Computed values

| compound | symmetry | functional | heat of formation [eV per atom] |
|---|---|---|---|
| orthorhombic Lu₂Ir₅InB₂ | Cmmm, no. 65 | DFT (r2SCAN) | -0.60 |
| rhombohedral InSiTe₃ | R3̄, no. 148 | r2SCAN+rVV10 | -0.30 |
| ThCr2Si2-type LaNi₂As₂ | - | DFT (r2SCAN) | -0.90 |
| tetragonal ZnIn₂GeN₄ | I4̄2m, no. 121 | DFT (r2SCAN) | -0.17 |
| Pt4IrSe4 | P21/c | DFT (r2SCAN) | -0.26 |
| monoclinic LiMoOCl₂F₃ | C2/m, no. 12 | rev-vdW-DF2 | -2.15 |
| orthorhombic LiAlTiO₄ | P2₁2₁2₁, no. 19 | r2SCANh | -3.13 |
| rhombohedral In₂Sn₂Te₃ | R3̄m, no. 166 | r2SCAN+rVV10 | -0.24 |